DFT results

crystal; symmetry; theory; remark; Mo₂Pt₃Au₃–W₂Pt₃Au₃ mixing energy (P4mm endmembers as reference) [meV atom⁻¹]
MoWPt3Au3; I4mm; LDA; doubtful: it includes the strain energy of another functional's geometry; -1.513